Calculated properties

Compound; Symmetry; System; Method; Remark; Result
AuAgF6; P312; neutral vacancy on the F sublattice, 24 atoms per supercell; DD-PBE0; -; "theoretical widest gap near the Fermi level 1.066 eV; theoretical gap between filled and empty levels 1.066 eV; net spin moment of the cell 1 μB; largest spin moment on one atom 0.484 μB"
LaAgSeTe; P21/c; -; HSE06; -; "theoretical widest gap near the Fermi level 1.254 eV; theoretical gap between filled and empty levels 1.254 eV"
Cr3Mn3O8; C2/m; neutral vacancy on the Mn sublattice (4-fold site), 28 atoms per supercell; TM; not the ground state; "theoretical widest gap near the Fermi level 0.302 eV; theoretical gap between filled and empty levels 0.302 eV"
In3Ga4AlSb8; Cm; -; HSE06; -; "theoretical widest gap near the Fermi level 0.287 eV; theoretical gap between filled and empty levels 0.287 eV"